Computed values

hexagonal AlNbC₂ [P6₃mc, #186] by MACE-MPA-0+D3(BJ) (machine-learned potential) -> c44 40.77 GPa, VRH Poisson's ratio 0.355, longitudinal sound velocity v_l (polycrystalline) 6.513 km/s, S-wave velocity of the polycrystalline material 3.086 km/s, θ_D from elastic constants 438.5 K
tetragonal TiRu₂Cu [P4/mmm, #123] by PET-MAD-S 1.6 (machine-learned potential) -> c44 67.69 GPa, VRH Poisson's ratio 0.365, longitudinal sound velocity v_l (polycrystalline) 5.300 km/s, S-wave velocity of the polycrystalline material 2.440 km/s, θ_D from elastic constants 342.1 K
hcp Ag [P63/mmc] by CHGNet 0.3.0 (machine-learned potential) -> c44 13.27 GPa, VRH Poisson's ratio 0.402, longitudinal sound velocity v_l (polycrystalline) 3.089 km/s, S-wave velocity of the polycrystalline material 1.253 km/s, θ_D from elastic constants 161.2 K [lab value: Ag (Fm-3m): Poisson's ratio = 0.354 (treated as isotropic solid), longitudinal speed of sound = 3.63 km/s (ultrasonic), transverse speed of sound = 1.6 km/s (0.99 fine); Ag (phase not stated): Debye temperature = 215 K (35 to 873 K, calorimetric, fit over the temperature range)]
tetragonal ordered InSb₀.₅As₀.₅ [P4̄m2, #115] by SevenNet-0 (machine-learned potential) -> c44 15.23 GPa, VRH Poisson's ratio 0.353, estimated Vickers hardness (empirical correlation) 1.982 GPa, longitudinal sound velocity v_l (polycrystalline) 3.284 km/s, S-wave velocity of the polycrystalline material 1.564 km/s, θ_D from elastic constants 163.3 K
rhombohedral ordered AlP₀.₅As₀.₅ [R3m, #160], on the lattice of Ga2PAs by GFN1-xTB (tight binding) -> c44 25.81 GPa, VRH Poisson's ratio 0.237, longitudinal sound velocity v_l (polycrystalline) 5.447 km/s, S-wave velocity of the polycrystalline material 3.199 km/s, θ_D from elastic constants 370.2 K
B6N5P [P-6m2] by GFN1-xTB (tight binding) -> c44 2.30 GPa, VRH Poisson's ratio 0.304
antifluorite Li2Te [Fm-3m] by PBE+D3(BJ) -> c44 23.27 GPa, VRH Poisson's ratio 0.229, longitudinal sound velocity v_l (polycrystalline) 3.929 km/s, S-wave velocity of the polycrystalline material 2.330 km/s, θ_D from elastic constants 277.0 K
trigonal MoSi₂C₃ [P3m1, #156] by PET-OMat-S (machine-learned potential) -> c44 67.91 GPa, VRH Poisson's ratio 0.301, longitudinal sound velocity v_l (polycrystalline) 8.453 km/s, S-wave velocity of the polycrystalline material 4.511 km/s, θ_D from elastic constants 669.7 K
cubic LiCdPtSn [F4̄3m, #216] by r²SCAN -> c44 55.71 GPa, VRH Poisson's ratio 0.363
rhombohedral ordered Sn₀.₅Ge₀.₂Si₀.₃ [R3m, #160] by PET-MAD-S 1.6 (machine-learned potential) -> c44 24.43 GPa
trigonal ordered Sn₀.₃₇₅Ge₀.₃₇₅Si₀.₂₅ [P3m1, #156] by PET-OMAD-S (machine-learned potential) -> c44 22.83 GPa
tetragonal Ce₂CoO₄ [I4/mmm, #139] by MACE-MPA-0 (machine-learned potential) -> c44 31.02 GPa, VRH Poisson's ratio 0.345, longitudinal sound velocity v_l (polycrystalline) 5.258 km/s, S-wave velocity of the polycrystalline material 2.559 km/s, θ_D from elastic constants 361.6 K
rhombohedral ZnIn₂HfO₆ [R3̄, #148] by SevenNet-l3i5 (machine-learned potential) -> c44 49.41 GPa, VRH Poisson's ratio 0.324, longitudinal sound velocity v_l (polycrystalline) 5.256 km/s, S-wave velocity of the polycrystalline material 2.681 km/s, θ_D from elastic constants 380.5 K
trigonal Sr₂CaO₃ [P3̄m1, #164] by SevenNet-0 (machine-learned potential) -> c44 55.01 GPa, VRH Poisson's ratio 0.242, longitudinal sound velocity v_l (polycrystalline) 5.960 km/s, S-wave velocity of the polycrystalline material 3.478 km/s, θ_D from elastic constants 451.5 K
rhombohedral ordered InTe₀.₅S₀.₅ [R3̄m, #166] by MACE-MPA-0 (machine-learned potential) -> c44 19.67 GPa
B2 YMg [Pm3̄m, #221] by GGA-PBEsol -> c44 40.03 GPa, VRH Poisson's ratio 0.291 [lab value: C44 = 39 GPa]